{"formula": "[Pt(C2H8N2)(H2O)2]²⁺ in aqueous solution", "case": "square planar, singlet, ligand bound by 2 amine N; ligand, in any protonation state: ethylenediamine", "xc": "B3LYP-D4/C-PCM with no outer waters", "bond length from Pt to the ligand's amine N [Å]": 2.029, "bond length from Pt to water [Å]": 2.096}